DFT results

bare W(110), reaction MoCp2H2 → MoH(C5H5)2* + H* (MoCp2H2 = bis(cyclopentadienyl)dihydridomolybdenum) at a full inhibitor layer of bis(dimethylamino)dimethylsilane (bound by SiMe2(NMe2)2 → SiC4H12N* + C2H6N*; 1.3 per nm²), less one molecule per cell,, 1.48 nm² cell, gas at 10 Pa by transition-state theory on rev-vdW-DF2//r2SCAN+rVV10 (remark: not checked against measurements; assumes that the H is carried off; with estimated vibrations) => log10 of the net rate per site in s⁻¹ at 150 °C, ignoring competing reactions 4.2, log10 of the net rate per site in s⁻¹ at 250 °C, ignoring competing reactions 4.2, log10 of the net rate per site in s⁻¹ at 350 °C, ignoring competing reactions 4.1
amorphous Al2O3 with 7.2 OH per nm², reaction O-H* + MoO2Cl2 → O-MoO2Cl* + HCl at a full inhibitor layer of ethanol (bound by EtOH + OH* → C2H5O* + H2O; 5.4 per nm²), 1.11 nm² cell, gas at 10 Pa by transition-state theory on HSE06-D3(BJ)//r2SCAN+rVV10 (remark: not checked against measurements; one patch of a glass that a learned potential made; the slab has a lower form; with estimated vibrations) => log10 of the net rate per site in s⁻¹ at 250 °C, ignoring competing reactions 2.5, log10 of the net rate per site in s⁻¹ at 400 °C, ignoring competing reactions 1.7, log10 of the net rate per site in s⁻¹ at 550 °C, ignoring competing reactions 1.2